DFT results

wurtzite GaN (space group P63mc), V(N)–As(N), in its lowest form at each charge; DD-r2SCAN (remark: not checked against measurements); (-1/0) CTL above the VBM: 3.12 eV; rate of change with pressure of E_T − E_V for the (0/-1) level: 5 meV/GPa; rate of change with pressure of E_C − E_T for the (0/-1) level: 33 meV/GPa
ZnInGaO4 (space group R3m), interstitial As; r2SCAN with HSE06 band edges (remark: a lower state may be missing; an unsure finite-size correction; the host's gap may be too narrow); (+1/+3) CTL above the VBM: 2.38 eV; (+1/+3) CTL below the CBM: 0.65 eV
an adatom of Br on free-standing monolayer 2H-WS2; HSE06 hybrid DFT (remark: such values missed their lab check); (-1/0) CTL above the VBM: 1.48 eV; (-1/0) CTL below the CBM: 0.88 eV; charge-state transition energy E(0/-1) on the absolute vacuum scale: -4.63 eV
anatase TiO2 (space group I41/amd), interstitial B; DD-RSH-CAM + a hydrogenic model with r2SCAN's band mass (remark: a lower state may be missing; this method missed its lab check); (+2/+3) CTL above the VBM: 4.62 eV; (+2/+3) CTL below the CBM: 0.04 eV; (+1/+2) CTL above the VBM: 4.64 eV; (+1/+2) CTL below the CBM: 0.02 eV; (0/+1) CTL above the VBM: 4.66 eV; (0/+1) CTL below the CBM: 0.00 eV
monoclinic HfO2 (space group P21/c), point defect Cu(Hf); r2SCAN with HSE06 band edges (remark: less sure for a partly filled d or f shell; the host's gap may be too narrow; this method missed its lab check); (+1/+2) CTL above the VBM: 0.59 eV; (+1/+2) CTL below the CBM: 5.10 eV; (-1/+1) CTL above the VBM: 0.78 eV; (-1/+1) CTL below the CBM: 4.90 eV; (-2/-1) CTL above the VBM: 1.91 eV; (-2/-1) CTL below the CBM: 3.78 eV
c-BN, point defect Sb(B); r2SCAN with HSE06 band edges (remark: the host's gap may be too narrow); (0/+1) CTL above the VBM: 4.77 eV; (0/+1) CTL below the CBM: 1.02 eV
cubic SrTiO3 (space group Pm-3m), Ni on Sr's site; HSE06 hybrid DFT (remark: less sure for a partly filled d or f shell; the host's gap is unsure; this method missed its lab check); (0/+1) CTL above the VBM: 1.05 eV; (0/+1) CTL below the CBM: 2.28 eV; (-1/0) CTL above the VBM: 2.95 eV; (-1/0) CTL below the CBM: 0.38 eV
zinc-blende SiGe (space group F-43m), S on Si's site, an ordered alloy, net spin 1 μB at charge +1 and 0 μB at charge 0; HISS (remark: this method missed its lab check); (0/+1) CTL above the VBM: 1.04 eV; (0/+1) CTL below the CBM: 0.31 eV
nitrogen substituting for oxygen in amorphous indium gallium oxide with In:Ga = 3:1, at an O site originally bonded to Ga at 1.84 Å, Ga at 1.88 Å, In at 2.18 Å; HSE06 hybrid DFT (remark: a learned potential made the glass; not checked against measurements, and a related check on crystals missed; one site in one model); (-1/+1) CTL above the VBM: 1.82 eV
zincblende GaSb (space group F-43m), point defect W(i); HSE06 hybrid DFT (remark: an unsure finite-size correction; a lower state may be missing; spin-orbit coupling matters here, and is left out; less sure for a partly filled d or f shell; this method missed its lab check); (0/+1) CTL above the VBM: 0.54 eV; (0/+1) CTL below the CBM: 0.34 eV
MgO (space group Fm-3m), interstitial Cl; DD-RSH-CAM (remark: a lower state may be missing; the guest may have taken a host atom's site; the host's gap may be too wide; this method missed its lab check); (-1/+1) CTL above the VBM: 5.94 eV; (-1/+1) CTL below the CBM: 2.59 eV
N on S's site beside a vacancy of S in the same plane in free-standing monolayer 2H-MoS2; HSE06 hybrid DFT (remark: such values missed their lab check); (0/+1) CTL above the VBM: -0.01 eV; (0/+1) CTL below the CBM: 2.23 eV; charge-state transition energy E(+1/0) on the absolute vacuum scale: -6.39 eV; (-1/0) CTL above the VBM: 1.01 eV; (-1/0) CTL below the CBM: 1.21 eV; charge-state transition energy E(0/-1) on the absolute vacuum scale: -5.37 eV
4H-SiC (space group P63mc), Be on Si's site, on the hexagonal site of Si, net spin 1 μB at charge -1 and 0 μB at charge -2; HSE06 hybrid DFT; (-2/-1) CTL above the VBM: 1.13 eV; (-2/-1) CTL below the CBM: 2.01 eV [measured: SiC (phase not stated): defect level above the valence band = 0.42 eV (for Be, Hall mobility, acceptor, one of two levels of double acceptor, simplified analysis, Hall measurements), defect level above the valence band = 0.6 eV (for Be, Hall mobility, acceptor, one of two levels of double acceptor, simplified analysis, Hall measurements)]
HfZrO4 (space group Cmmm), point defect Si(O), on the 4g site with 1 Hf + 2 Zr neighbours at a mean 2.10 Å; G₀W₀@r2SCAN + r2SCAN relaxation energies (remark: an unsure finite-size correction; the host's gap may be too narrow; not converged with the cell's size; not checked against measurements); (+4/+6) CTL above the VBM: 2.96 eV
C (space group Fd-3m), Sb on C's site, net spin 0 μB at charge +1 and 1 μB at charge 0; HISS (remark: this method missed its lab check); (0/+1) CTL above the VBM: 5.81 eV; (0/+1) CTL below the CBM: 0.21 eV
InAl7N8 (space group Cm), As on Al's site, an ordered alloy, on the 2a site with 4 N neighbours at a mean 1.91 Å; r2SCAN with HSE06 band edges (remark: the host's gap may be too narrow); (0/+2) CTL above the VBM: 2.81 eV; (0/+2) CTL below the CBM: 1.72 eV